Q: What does DFT-PBEsol give for In2P3Tl (P3m1, trigonal) (+4.5% [1-100] uniaxial strain, lateral dimensions fixed)?
A: The energy relative to the unstrained cell is 16.77 meV/atom and the uniaxial stress, positive in tension is 4.491 GPa.

Task: estimate the DFT (r2SCAN) result for β-N4Si3 (uniaxial strain ∥ [0001]: -0.5%).
Answer: energy relative to the unstrained cell 0.460 meV/atom and uniaxial stress, positive in tension -2.702 GPa

Task: estimate the DFT-PBE result for O4TiZr (I-4m2, tetragonal) ((001) biaxial strain, ε = -1%).
Answer: energy relative to the unstrained cell 2.130 meV/atom and mean in-plane stress, positive in tension -2.460 GPa

Task: estimate the DFT-PBE result for BiNaS2 (R-3m, rhombohedral) (+2.25% biaxial strain in (0001), no Poisson relaxation).
Answer: energy relative to the unstrained cell 7.868 meV/atom and mean in-plane stress, positive in tension 2.272 GPa

Task: estimate the DFT-PBE result for F4HgMg (Cmmm, orthorhombic) ((100) biaxial strain, ε = +0.8%).
Answer: energy relative to the unstrained cell 0.836 meV/atom and mean in-plane stress, positive in tension 1.545 GPa

Q: What does GFN1-xTB (tight binding) give for Si2GeSn (Cm) (-1.2% uniaxial strain along [100])?
A: The energy relative to the unstrained cell is 0.968 meV/atom and the uniaxial stress, positive in tension is -1.016 GPa.

Task: estimate the r²SCAN+D3(BJ) result for TiMo3S8 (P-6m2) (-1% biaxial strain in the (0001) plane).
Answer: energy relative to the unstrained cell 3.339 meV/atom and mean in-plane stress, positive in tension -2.817 GPa

Task: estimate the DFT (LDA) result for Ta6CN2 (P312) (+2.4% uniaxial strain along [0001], other dimensions held) (remark: doubtful).
Answer: energy relative to the unstrained cell 11.76 meV/atom

Q: What does PET-OMAD-S (machine-learned potential) give for Ta2Si3C5 (I-4m2) (+1.6% biaxial strain in the (001) plane)?
A: The energy relative to the unstrained cell is 5.640 meV/atom and the mean in-plane stress, positive in tension is 4.659 GPa.

Q: What does PET-MAD-S 1.6 (machine-learned potential) give for Al6N5P (P3m1, trigonal) ((0001) biaxial strain, ε = -2%)?
A: The energy relative to the unstrained cell is 9.689 meV/atom and the mean in-plane stress, positive in tension is -6.813 GPa.

Q: What does rigid-ion Morse (force field) give for rutile GeO2 (uniaxial strain ∥ [100]: +1.6%)?
A: The energy relative to the unstrained cell is 2.466 meV/atom and the uniaxial stress, positive in tension is 5.238 GPa.

Task: estimate the PET-OMat-S+D3(BJ) (machine-learned potential) result for zinc-blende InP (uniaxial strain ∥ [001]: +0.8%).
Answer: energy relative to the unstrained cell 0.316 meV/atom and uniaxial stress, positive in tension 0.459 GPa

Q: What does PET-OMat-S+D3(BJ) (machine-learned potential) give for Cu2ScAlO4 (C2/m) (-0.5% uniaxial strain along [010])?
A: The energy relative to the unstrained cell is 0.178 meV/atom and the uniaxial stress, positive in tension is -1.017 GPa.

Task: estimate the non-SCC DFTB (tight binding) result for 4H-CSi (uniaxial strain ∥ [1-100]: +0.8%).
Answer: energy relative to the unstrained cell 0.914 meV/atom and uniaxial stress, positive in tension 3.426 GPa

Task: estimate the DFT-PBEsol result for CoNi3Si2 (P2_1/m, monoclinic) ((001) biaxial strain, ε = +2.4%) (remark: doubtful).
Answer: energy relative to the unstrained cell 12.07 meV/atom

Task: estimate the DFT-PBE result for Hf2SnSiO8 (I-4m2) (+3% biaxial strain in the (001) plane).
Answer: energy relative to the unstrained cell 20.12 meV/atom and mean in-plane stress, positive in tension 8.513 GPa